Simulation summary

reaction Rh(C2H4)2(acac)* + O* → Rh(C2H4)2* + CH3C(O)2CHC(CH3)O* on Rh(111) precovered with 7.6 O per nm², 1.57 nm² cell, acac: acetylacetonate; harmonic transition-state theory on optB88-vdW//rev-vdW-DF2 (remark: the same calculation in rev-vdW-DF2 missed its lab check on clean surfaces' barriers; the layer has a lower arrangement that the search missed; the barrier may be too high, as the path starts above the reactants' lowest state; the layer rearranges into a higher form than its reference, and a lower one may exist; the search may have missed a lower arrangement of the layer; the barrier may be too low, as DFT didn't follow the whole path; DFT didn't follow the whole path; may be too fast, as any rise to the separated fragments isn't counted); log10 of the forward rate constant in s⁻¹ (200 °C, per site at unit coverages) -8.8; log10 of the forward rate constant in s⁻¹ (300 °C, per site at unit coverages) -5.2; log10 of the forward rate constant in s⁻¹ (400 °C, per site at unit coverages) -2.7
CH3CH2I* → CH2CH2I* + H* step on the (0001) facet of Ru precovered with 1.3 DMBD per nm², 1.59 nm² cell, dmbd: 2,3-dimethylbutadiene; harmonic transition-state theory on rev-vdW-DF2 (remark: this method missed its lab check on clean surfaces' barriers; may be too fast, as any rise to the separated fragments isn't counted; a reactant or product has no intact minimum; further bonds break past the saddle); log10 of the forward rate constant in s⁻¹ (200 °C) 12.3; log10 of the forward rate constant in s⁻¹ (300 °C) 12.4; log10 of the forward rate constant in s⁻¹ (400 °C) 12.5
reaction Ir(EtCp)(chd)* → Ir(chd)* + (EtCp)* on Ir(111) precovered with 5.6 NH per nm², 1.61 nm² cell, chd: 1,3-cyclohexadiene; harmonic transition-state theory on optB88-vdW//rev-vdW-DF2 (remark: the same calculation in rev-vdW-DF2 missed its lab check on clean surfaces' barriers; the layer rearranges into a lower form than its reference; counts from the reactant's rearranged layer; the top may be too high, as its layer is in a higher form than the reactant's; the search may have missed a lower arrangement of the layer; the path may rise further; only an estimate, as no saddle converged; may be too fast, as any rise to the separated fragments isn't counted); log10 of the forward rate constant in s⁻¹ (200 °C) -2.3; log10 of the forward rate constant in s⁻¹ (300 °C) 0.3; log10 of the forward rate constant in s⁻¹ (400 °C) 2.1